Within HSE06, on r²SCAN's cells, NdTa2O6F (space group Imma) (remark: 4f levels left out) is found to have a pressure derivative of the HSE06 energy gap of 17.9 meV per GPa and a HSE06 band gap volume deformation potential of -2.69 eV.
MgTiN2 (space group R-3m) was studied in HSE06, on r²SCAN's cells, where its pressure derivative of the HSE06 energy gap equals -5.5 meV per GPa and its HSE06 band gap volume deformation potential equals 1.19 eV.